Calculated properties

When the reaction Si2H6* → 2 SiH3* on Mo(110) precovered with 10.7 O per nm² (1.12 nm² cell) is calculated with harmonic transition-state theory on rev-vdW-DF2 (remark: this method missed its lab check on clean surfaces' barriers; the layer has a lower arrangement that the search missed; the layer rearranges into a higher form than its reference, and a lower one may exist), the common logarithm of the reaction probability per surface collision from the gas phase at 300 °C, layer blocking not included is -0.8.